First-principles data

We ran r²SCAN+rVV10 on CH2 adsorbate on the clean (110) surface of tungsten (0.88 intact molecules per nm²) and found that its q_ads (Bader, net) is -0.88 e, its adsorbate-induced work function change is -0.20 eV and its unsigned net spin moment of the adsorbate by Hirshfeld population analysis is 0.00 μ_B. When the reactant complex of the gas-phase reaction Mo(MeCp)(CO)2(NO) + Si(NH2)4 → Mo(NH2)(CO)2(NO) + Si(NH2)3(cyclo[C(CH3)CHCHCHCH]) (singlet; second reactant: a molecular model of an amino group; surface modeled: silicon nitride) is calculated with ωB97X-D3(BJ), the molybdenum–carbon distance for the bond that the reaction cleaves is 2.32 Å, the Mayer bond order of the reaction's scissile Mo–C bond is 1.83, the silicon–nitrogen distance for the bond that the reaction cleaves is 1.71 Å, the Mayer bond order of the reaction's scissile Si–N bond is 1.20, the Mo–N separation for the bond created by the reaction is 3.98 Å and the Mayer bond order of the new Mo–N bond made by the reaction is 0.02. We ran r²SCAN+rVV10//rev-vdW-DF2 on the reaction N2O* → NO* + N* on Ru(0001) precovered with 1.9 (EtCp) per nm² (1.59 nm² cell) (remark: the same calculation in rev-vdW-DF2 missed its lab check on clean surfaces' barriers) and found that its transition-state energy relative to the adsorbed reactant is 0.19 eV, its activation energy of the reverse reaction from the separately adsorbed products is 2.03 eV and its Ea,app (from the gas-phase reactant) is -1.67 eV. When the loss of one H atom from adsorbed AlH2I to the Mo(110) surface, leaving AlHI* and H* is calculated with optB88-vdW//rev-vdW-DF2 (remark: the same calculation in rev-vdW-DF2 missed its lab check; a bond is so stretched that an adsorbate may be little more than its pieces), the transition-state energy relative to the adsorbed reactant is 0.09 eV. When cyclo-[C(CH2CH3)(SiCl2)CHCHCHCH] on Si-terminated CoSi2(111) is calculated with r²SCAN+rVV10//rev-vdW-DF2 (remark: the same calculation in rev-vdW-DF2 missed its lab check), the formation energy relative to CH4(g), SiH4(g), HCl(g) and H2(g) is 4.50 eV. We ran r²SCAN+rVV10 on rescaled r²SCAN geometries on the F_i defect in Al3Ru2 (I4/mmm, tetragonal) (most stable position, F coordination: 3 Al + 1 Ru, F precursor: HF, by-product: H2) (remark: not checked against measurements) and found that its solution energy without ZPE correction is 2.47 eV and its heat of solution with the ZPE correction calculated in r2SCAN is 2.41 eV. We ran HSE06 on r²SCAN geometries on an O atom (bonded to 3 In and 1 Ga; 2.50 Å from the defect) at interstitial H (charge -1; as H on metal; nearest metals In at 1.9 Å, In at 2.1 Å, Ga at 2.2 Å, Zn at 3.0 Å and Zn at 3.1 Å) in amorphous indium gallium zinc oxide with an atomic ratio of In:Ga:Zn = 5:1:3 (remark: such values missed their lab check; a learned potential made the glass; usually not the lowest form at this charge) and found that its ¹⁷O QCC (C_Q) is 2.43 MHz. When a H_i-H_i pair in monoclinic HfO2 (charge -1, spin 1/2, about Ci symmetry, nucleus: Hf with 2 H at 2.05 to 2.49 Å and 7 O at 2.07 to 2.28 Å, 2.05 Å from the atom with the most spin, mean of 2 alike) is calculated with DD-PBE0 on HSE06 geometries (remark: this charge is never the stable one), the Voronoi spin population of the atom is 0.131 electrons. When the gas-phase dissociative electron attachment e⁻ + SeHEt → SeH + C2H5⁻ is calculated with r²SCAN-D4//ωB97X-D3(BJ) (remark: not checked against measurements), the Eth (thermochemical, 0 K) is 2.87 eV. We ran ωB97X-D3(BJ) on the product complex of the vapor-phase ligand redistribution RhCl(CO)2 + SiH2Cl2 → RhH(CO)2 + SiHCl3 (singlet state) and found that its Si–Cl separation for the bond created by the reaction is 2.04 Å and its Mayer bond order of the new Si–Cl bond made by the reaction is 1.20. When the vapor-phase ligand metathesis of TaBr5 with Al(CH3)3 giving Ta(CH3)Br4 and Al(CH3)2Br is calculated with ωB97X-D3(BJ), the d(Ta–C) of the new bond in the first product is 2.13 Å, the Mayer bond order (MBO) of the newly formed Ta–C bond in the first product is 1.13, the Hirshfeld charge q(Ta) in the first product is 0.54 e, the distance between the newly bonded Al and Br atoms in the second product is 2.27 Å, the Al-Br Mayer BO (bond formed, product 2) is 1.12 and the Hirshfeld partial charge q(Al) in the second product is 0.55 e. When the reaction Si-O + H2 → Si-H + H-O of one molecule with one Si-O bond in H-free amorphous silicon oxycarbide with 9 at.% C (Si42C10O64 model) (for one representative 1.61 Å Si–O bond, attacked Si coordinated by 4 O, leaving O by 2 Si, Si–O–Si angle 121°) is calculated with r²SCAN on r²SCAN+rVV10 geometries (remark: the same calculation in r2SCAN+rVV10 missed its lab check on reaction energies; the glass is a bond-switching model; the attacked bond doesn't fully break), the ΔEr with respect to the isolated gas molecule and the empty glass host (exothermic if < 0) is 1.72 eV. When a free pair of neutral helium and vanadium atoms (lowest-energy electronic state found) is calculated with scalar-relativistic r²SCAN, the highest occupied molecular orbital (HOMO) energy at r = 0.05 Å is -3.87 eV, the highest occupied molecular orbital (HOMO) energy at r = 0.07 Å is -3.51 eV, the highest occupied molecular orbital (HOMO) energy at r = 0.1 Å is -3.90 eV, the highest occupied molecular orbital (HOMO) energy at r = 0.125 Å is -3.59 eV, the highest occupied molecular orbital (HOMO) energy at r = 0.15 Å is -3.20 eV and the highest occupied molecular orbital (HOMO) energy at r = 0.2 Å is -2.74 eV. When the reaction SiN(C(CH3)(NCH3))(CH3)* → Me-amd* + Si* on Si-terminated NiSi2(111) (Me-amd: N,N'-dimethylacetamidinate) is calculated with RPBE//rev-vdW-DF2 (remark: not checked against measurements), the ΔE_rxn (species adsorbed separately) is -0.29 eV. When calcium interstitial in hydrogenated SiCN glass, 39 at.% hydrogen (ensemble mean over amorphous models, lowest-energy site in each) is calculated with DFT-r2SCAN (remark: not checked against measurements; the glass is a bond-switching model), the (0/2+) thermodynamic transition level above the valence band edge is 1.55 eV. When the gas-phase reaction HfCp2Cl2 + Si(OH)(CH3)(OSiH3)2 → Hf(OSi(CH3)(OSiH3)2)CpCl2 + CpH (second reactant: a molecular model of a silanol beside a methyl; surface modeled: a low-k organosilicate) is calculated with transition-state theory with Eckart tunneling on PBE0-D3(BJ)//ωB97X-D3(BJ) (remark: not checked against measurements), the log10 of the high-pressure-limit rate constant (cm³ molecule⁻¹ s⁻¹) at 100 °C is -22.9, the log10 of the high-pressure-limit rate constant (cm³ molecule⁻¹ s⁻¹) at 200 °C is -21.8, the log10 of the high-pressure-limit rate constant (cm³ molecule⁻¹ s⁻¹) at 300 °C is -21.1 and the log10 of the high-pressure-limit rate constant (cm³ molecule⁻¹ s⁻¹) at 400 °C is -20.5.